First-principles data

Compound  Case  Functional  Remark  Result
the gas-phase dissociative electron attachment e⁻ + AlCl3(NH3) → AlCl2(NH3)⁻ (as loosely held pieces) + Cl  -  PBE0-D3(BJ)//ωB97X-D3(BJ)  not checked against measurements  thermochemical threshold E_th(0 K) 3.93 eV
gaseous TiF(OH)  name: fluoro(hydroxo)titanium  B2GP-PLYP-D3(BJ)//ωB97X-D3(BJ)  the singlet is spin-contaminated, so the true gap is probably about twice this  E(singlet) − E(triplet) 0.39 eV
otherwise H-covered Ge/Si(001)-(2×1) with 1 ML Ge  reaction C2H5* → H* + C2H4(g) (β-hydride elimination; the group's β H atom goes to the Ge atom that bore the alkyl) at the two atoms of one dimer (Ge-C2H5 and Ge-H), 2.36 nm² slab cell  r²SCAN+rVV10  -  H-Ge bond length of the newly formed bond in the product 1.54 Å
a-HfO2 with an OH site density of 6.7 sites/nm²  inhibitor layer of acetic acid (bound by AcOH + OH* → C2H3O2* + H2O), 1.19 nm² supercell, coverage of 0.8 molecules/nm²  r²SCAN+rVV10  one patch of a glass that a learned potential made  average O-Hf bond length to the surface 2.18 Å; mean q_B of the largest adsorbed fragment of each molecule -0.75 e; dipole moment change per cell with respect to the uninhibited surface (positive end outward = positive) 0.02 e Å
amorphous indium-gallium oxide (1:1 In:Ga)  O atom (bonded to 3 In and 1 Ga; 3.12 Å from the defect) at interstitial H (charge +1; as a hydroxyl; nearest metals In at 2.6 Å, In at 2.7 Å, In at 2.7 Å, In at 3.0 Å and Ga at 3.0 Å)  HSE06 on r²SCAN geometries  such values missed their lab check; a learned potential made the glass; includes a lasting rearrangement of the glass  ¹⁷O QCC (C_Q) -2.00 MHz
gas-phase reaction Al(CH3CH(CH3)O)(C2H5)2 → Al(C2H5)2 + CH3CH(CH3)O  -  a collision-limit estimate on PBE0-D3(BJ) with Lindemann falloff  not checked against measurements  upper-limit log10 k (k in s⁻¹) at 300 °C with 100 Pa of N2 as bath gas -22.2
the aqueous cleavage of the W-O bond of WO2(OH)-OWO2OH (a cluster model of WO3) by F⁻  3 further explicit waters, etchant at 1 mol/L, a path on which the metal first binds the new group  PBE0-D3(BJ)/SMD//B3LYP-D4  this method missed its lab check; the change with temperature is unreliable; the metal has fewer neighbors than in many solids, so may react far more easily than its film; the metal may hold too few waters; ωB97M-V's barriers on metals are below measured ones; forms with a further bridge, which can be much lower, were left out  log10 of the pseudo-first-order Eyring rate constant per bond in s⁻¹ at 80 °C and 1 mol/L etchant 7.9
diamond cubic Si  Zn interstitial, total spin moment of 1 μB in the +1 charge state and 0 μB in the 0 charge state  HISS  such values missed their lab check  vertical transition energy for radiative electron capture, initial charge state +1 0.44 eV; vertical photoionization energy for electron emission from charge state 0 0.46 eV; vertical luminescence energy for valence-band hole capture, initial defect charge 0 0.96 eV; E_opt (vertical), hole photoionization to the valence band from charge +1 0.98 eV
Cu(100) (clean surface)  ordered monolayer of the phosphonic acid C10H6F17O3P (R-PO(OH)2 → RPO3H* + ½ H2, R = 1H,1H,2H,2H-perfluorodecyl), molecular coverage 3.16 nm⁻², 1 per periodic cell  optB88-vdW on rev-vdW-DF2 geometries  not checked against measurements  SAM formation energy per molecule vs the unfunctionalized surface and gas-phase precursor (negative if exothermic) -2.74 eV
amorphous In-Ga-Zn oxide (In:Ga:Zn = 2:1:3)  O atom (bonded to 1 In and 3 Zn; 3.32 Å from the defect) at interstitial H (charge -1; as H on metal; nearest metals Zn at 1.6 Å, Zn at 1.9 Å, Zn at 2.1 Å, Zn at 2.3 Å and Zn at 3.0 Å)  r2SCAN meta-GGA  such values missed their lab check; a learned potential made the glass; usually not the lowest form at this charge  ¹⁷O QCC (C_Q) 3.59 MHz; EFG asymmetry parameter η 0.61
amorphous In2O3  In atom (with a share of the trapped electrons; neighbours O at 2.16, 2.17, 2.26 and 2.28 Å; nearest metal In at 2.93 Å; 3.53 Å from the defect) at interstitial H (charge -1; as a hydroxyl; nearest metals In at 2.6 Å, In at 2.7 Å, In at 3.0 Å, In at 3.2 Å and In at 3.2 Å)  r²SCAN ΔSCF  not checked against measurements; a learned potential made the glass; it may ionize in a larger cell; metals trap two of the electrons, and in HSE06 such forms are almost never as stable as charge +1; includes a lasting rearrangement of the glass; without the cell's charged background, about 0.2 eV higher per unit of positive charge  indium 3d core-level binding energy minus its mean value in the film without defects -0.22 eV
amorphous indium gallium zinc oxide with an atomic ratio of In:Ga:Zn = 1:1:2  O atom (bonded to 1 In, 1 Ga and 2 Zn; 2.84 Å from the defect) at an O vacancy holding one H (charge +1; as H on metal; the missing O was bonded to 1 Ga and 2 Zn; nearest metals Ga at 1.8 Å, Zn at 2.0 Å, Zn at 2.5 Å, Zn at 3.5 Å and Zn at 3.7 Å)  HSE06 on r²SCAN geometries  such values missed their lab check; a learned potential made the glass  ¹⁷O QCC (C_Q) -3.27 MHz
transition state in the aqueous cleavage of the Ge-Ge bond of GeH(SiH3)2-GeH3 (a cluster model of SiGe) by HF  3 further explicit waters, etchant at 1 mol/L, direct path with no adduct; at this point: Ge-F forms, Ge-Ge breaks and 4 H transfers  B3LYP-D4/C-PCM  -  length of the Ge–Ge bond to the leaving group 3.452 Å; imag. freq. (abs. value) 807 1/cm; length of the forming Ge–F bond 1.872 Å; attack angle relative to the bond to the leaving group 179 deg
reduced-density amorphous InGaZnO4 (ρ = 5.53 g cm⁻³)  Ga atom (bonded to 4 O; 3.16 Å from the defect) at an O vacancy holding one H (charge +1; as H on metal; the missing O was bonded to 2 In, 1 Ga and 1 Zn; nearest metals Ga at 1.7 Å, Zn at 2.0 Å, In at 2.6 Å, In at 2.9 Å and Ga at 3.2 Å)  LAK on r²SCAN geometries  such values missed their lab check; a learned potential made the glass  nuclear quadrupole coupling constant C_Q of ⁷¹Ga -27.6 MHz
hexagonal SiC (4H, P6₃mc) with 1.0×10²¹ As atoms/cm³ occupying 2.08% of the C positions  ordered neutral h-site dopants, 4 Si neighbors, undoped-host lattice (r2SCAN), site sym. 3m, w/o SOC  TASK on r²SCAN geometries  the same calculation in HSE06 missed its lab check; another form is close in energy, and other methods may prefer it  optical effective mass of the undoped host in the rigid-band approximation at the same electron concentration 0.416 m_0; unscreened ħω_p (undoped host, rigid bands, same electron concentration) 1.83 eV
SiF3 on Si-terminated hexagonal MoSi2(10-11)  -  rev-vdW-DF2  -  minimum bond length from adsorbed-species silicon to surface molybdenum 2.56 Å; longest F-Si bond length in the adsorbate 1.64 Å